First-principles data

With r2SCAN with spin–orbit coupling, we obtain for Ce$_{4}$Y$_{2}$O$_{11}$ in P$\bar{4}$m2 a spin splitting of the valence band of 0.00 meV and a spin-splitting energy ΔE (CB) of 1 meV.
With r2SCAN with spin–orbit coupling, we obtain for AlTe in R3m a spin splitting of the valence band of 0.00 meV, a spin-splitting energy ΔE (CB) of 0.00 meV and a conduction-band spin-splitting constant α of 0.19 eV Å.
Calculations on Rb4Na2BiSb in P-6m2 with r2SCAN with spin–orbit coupling yield a spin splitting of the valence band of 0.00 meV and a spin-splitting energy ΔE (CB) of 0.00 meV.
Calculations on ThPoO in P4/nmm with r2SCAN with spin–orbit coupling yield a spin splitting of the valence band of 0.00 meV, a valence-band spin-splitting constant of 0.00 eV Å, a spin-splitting energy ΔE (CB) of 0.00 meV and a conduction-band spin-splitting constant α of 0.00 eV Å.
With r2SCAN with spin–orbit coupling, we obtain for C10H12N2O3S in P-1 a spin splitting of the valence band of 0.00 meV, a valence-band spin-splitting constant of 0.00 eV Å, a spin-splitting energy ΔE (CB) of 0.00 meV and a conduction-band spin-splitting constant α of 0.00 eV Å.
With r2SCAN with spin–orbit coupling, we obtain for SrPdGeO$_{5}$ in C2/c a spin splitting of the valence band of 0.00 meV, a valence-band spin-splitting constant of 0.00 eV Å, a spin-splitting energy ΔE (CB) of 0.00 meV and a conduction-band spin-splitting constant α of 0.00 eV Å.
With r2SCAN with spin–orbit coupling, we obtain for LaMg$_{2}$NbN$_{4}$ in Pmn2$_{1}$ a spin splitting of the valence band of 5 meV, a valence-band spin-splitting constant of 0.15 eV Å and a spin-splitting energy ΔE (CB) of 0.00 meV.
Calculations on La$_{5}$CuTi$_{2}$O$_{7}$S$_{5}$ in Pnma with r2SCAN with spin–orbit coupling yield a spin splitting of the valence band of 0.00 meV, a valence-band spin-splitting constant of 0.00 eV Å, a spin-splitting energy ΔE (CB) of 0.00 meV and a conduction-band spin-splitting constant α of 0.00 eV Å.
Calculations on C$_{17}$H$_{18}$O in P$\bar{1}$ with r2SCAN with spin–orbit coupling yield a spin splitting of the valence band of 0.00 meV, a valence-band spin-splitting constant of 0.00 eV Å, a spin-splitting energy ΔE (CB) of 0.00 meV and a conduction-band spin-splitting constant α of 0.00 eV Å.
Calculations on La2SnS5 in Pbam with r2SCAN with spin–orbit coupling yield a spin splitting of the valence band of 0.00 meV, a valence-band spin-splitting constant of 0.00 eV Å, a spin-splitting energy ΔE (CB) of 0.00 meV and a conduction-band spin-splitting constant α of 0.00 eV Å.
Calculations on CsYSe$_{3}$O$_{8}$ in P$\bar{1}$ with r2SCAN with spin–orbit coupling yield a spin splitting of the valence band of 0.00 meV, a valence-band spin-splitting constant of 0.00 eV Å, a spin-splitting energy ΔE (CB) of 0.00 meV and a conduction-band spin-splitting constant α of 0.00 eV Å.
With r2SCAN with spin–orbit coupling, we obtain for Sn(CH3)2(SCN)2 in Pmmn a spin splitting of the valence band of 0.00 meV, a valence-band spin-splitting constant of 0.00 eV Å, a spin-splitting energy ΔE (CB) of 0.00 meV and a conduction-band spin-splitting constant α of 0.00 eV Å.
Calculations on C$_{8}$H$_{12}$N$_{2}$S$_{2}$Zn$_{2}$ in Cmc2$_{1}$ with r2SCAN with spin–orbit coupling yield a spin splitting of the valence band of 10 meV, a valence-band spin-splitting constant of 0.19 eV Å and a spin-splitting energy ΔE (CB) of 0.00 meV.
Calculations on Ba$_{2}$GeSe$_{4}$ in Ama2 with r2SCAN with spin–orbit coupling yield a spin splitting of the valence band of 0.00 meV, a valence-band spin-splitting constant of 0.12 eV Å and a spin-splitting energy ΔE (CB) of 0.00 meV.
Calculations on niobium oxide trifluoride in P4$_{2}$/mnm with r2SCAN with spin–orbit coupling yield a spin splitting of the valence band of 0.00 meV, a valence-band spin-splitting constant of 0.00 eV Å, a spin-splitting energy ΔE (CB) of 0.00 meV and a conduction-band spin-splitting constant α of 0.00 eV Å.
Calculations on PSeBr in P2$_{1}$/c with r2SCAN with spin–orbit coupling yield a spin splitting of the valence band of 0.00 meV, a valence-band spin-splitting constant of 0.00 eV Å, a spin-splitting energy ΔE (CB) of 0.00 meV and a conduction-band spin-splitting constant α of 0.00 eV Å.
Calculations on K$_{2}$Zn(SeO$_{3}$)$_{2}$ in R$\bar{3}$m with r2SCAN with spin–orbit coupling yield a spin splitting of the valence band of 0.00 meV, a valence-band spin-splitting constant of 0.00 eV Å, a spin-splitting energy ΔE (CB) of 0.00 meV and a conduction-band spin-splitting constant α of 0.00 eV Å.
With r2SCAN with spin–orbit coupling, we obtain for Sr$_{5}$O$_{4}$ in I4/m a spin splitting of the valence band of 0.00 meV, a valence-band spin-splitting constant of 0.00 eV Å, a spin-splitting energy ΔE (CB) of 0.00 meV and a conduction-band spin-splitting constant α of 0.00 eV Å.
With r2SCAN with spin–orbit coupling, we obtain for BaLaGaO$_{4}$ in P2$_{1}$/m a spin splitting of the valence band of 0.00 meV, a valence-band spin-splitting constant of 0.00 eV Å, a spin-splitting energy ΔE (CB) of 0.00 meV and a conduction-band spin-splitting constant α of 0.00 eV Å.
With r2SCAN with spin–orbit coupling, we obtain for mercuric cyanamide in P2$_{1}$/c a spin splitting of the valence band of 0.00 meV, a valence-band spin-splitting constant of 0.00 eV Å, a spin-splitting energy ΔE (CB) of 0.00 meV and a conduction-band spin-splitting constant α of 0.00 eV Å.
Calculations on InTi$_{2}$(PO$_{4}$)$_{3}$ in R$\bar{3}$c with r2SCAN with spin–orbit coupling yield a spin splitting of the valence band of 0.00 meV, a valence-band spin-splitting constant of 0.00 eV Å, a spin-splitting energy ΔE (CB) of 0.00 meV and a conduction-band spin-splitting constant α of 0.00 eV Å.
Calculations on diprotactinium pentoxide in C2/c with r2SCAN with spin–orbit coupling yield a spin splitting of the valence band of 0.00 meV, a valence-band spin-splitting constant of 0.00 eV Å, a spin-splitting energy ΔE (CB) of 0.00 meV and a conduction-band spin-splitting constant α of 0.00 eV Å.
With r2SCAN with spin–orbit coupling, we obtain for RbHP$_{2}$O$_{6}$ in C2/c a spin splitting of the valence band of 0.00 meV, a valence-band spin-splitting constant of 0.00 eV Å, a spin-splitting energy ΔE (CB) of 0.00 meV and a conduction-band spin-splitting constant α of 0.00 eV Å.
With r2SCAN with spin–orbit coupling, we obtain for RbK(BH4)2 in R-3m a spin splitting of the valence band of 0.00 meV, a valence-band spin-splitting constant of 0.00 eV Å, a spin-splitting energy ΔE (CB) of 0.00 meV and a conduction-band spin-splitting constant α of 0.00 eV Å.
Calculations on SrGeO3 in P21/c with r2SCAN with spin–orbit coupling yield a spin splitting of the valence band of 0.00 meV, a valence-band spin-splitting constant of 0.00 eV Å, a spin-splitting energy ΔE (CB) of 0.00 meV and a conduction-band spin-splitting constant α of 0.00 eV Å.
With r2SCAN with spin–orbit coupling, we obtain for vanadia in C2/m a spin splitting of the valence band of 0.00 meV, a valence-band spin-splitting constant of 0.00 eV Å, a spin-splitting energy ΔE (CB) of 0.00 meV and a conduction-band spin-splitting constant α of 0.00 eV Å.
With r2SCAN with spin–orbit coupling, we obtain for Sr$_{3}$ScIrO$_{6}$ in R$\bar{3}$c a spin splitting of the valence band of 0.00 meV, a valence-band spin-splitting constant of 0.00 eV Å, a spin-splitting energy ΔE (CB) of 0.00 meV and a conduction-band spin-splitting constant α of 0.00 eV Å.
Calculations on kesterite AgCuZnSnSe$_{4}$ with r2SCAN with spin–orbit coupling yield a spin splitting of the valence band of 1 meV, a valence-band spin-splitting constant of 0.15 eV Å, a spin-splitting energy ΔE (CB) of 2 meV and a conduction-band spin-splitting constant α of 0.46 eV Å.
Calculations on CsSc$_{3}$F$_{10}$ in Pmma with r2SCAN with spin–orbit coupling yield a spin splitting of the valence band of 0.00 meV, a valence-band spin-splitting constant of 0.00 eV Å, a spin-splitting energy ΔE (CB) of 0.00 meV and a conduction-band spin-splitting constant α of 0.00 eV Å.
With r2SCAN with spin–orbit coupling, we obtain for titanium pyroarsenate in P2$_{1}$/c a spin splitting of the valence band of 0.00 meV, a valence-band spin-splitting constant of 0.00 eV Å, a spin-splitting energy ΔE (CB) of 0.00 meV and a conduction-band spin-splitting constant α of 0.00 eV Å.
With r2SCAN with spin–orbit coupling, we obtain for IrCdTlH$_{6}$ in P312 a spin splitting of the valence band of 240 meV and a spin-splitting energy ΔE (CB) of 250 meV.
Calculations on CsAg$_{2}$IBr$_{2}$ in P2$_{1}$/m with r2SCAN with spin–orbit coupling yield a spin splitting of the valence band of 0.00 meV, a valence-band spin-splitting constant of 0.00 eV Å, a spin-splitting energy ΔE (CB) of 0.00 meV and a conduction-band spin-splitting constant α of 0.00 eV Å.